DFT results

one Rh atom adsorbed on 6% biaxially tensile-strained free-standing monolayer h-BN with a single B vacancy
functional: rev-vdW-DF2 on r2SCAN+rVV10 geometries
remark: not checked against measurements; leaving the opening costs more
penetration barrier through the sheet from the landing site: 1.05 eV

one Sn atom on a free-standing 1H-WS2 sheet with an isolated W vacancy
functional: rev-vdW-DF2 on r2SCAN+rVV10 geometries
remark: not checked against measurements; a trap on the path costs more to leave; leaving the opening costs more
penetration barrier through the sheet from the landing site: 1.04 eV

unsupported single-layer h-BN containing one B monovacancy (V_B) with a single P atom on it
functional: r2SCAN+rVV10
remark: r2SCAN+rVV10 missed the one such barrier measured; only between two bound sites, not for getting free; leaving the opening costs more
penetration barrier through the sheet from the landing site: 4.25 eV

one Ga atom on a free-standing graphene membrane from which one C atom has been removed
functional: r2SCAN+rVV10
remark: not checked against measurements; leaving the opening costs more
penetration barrier through the sheet from the landing site: 1.45 eV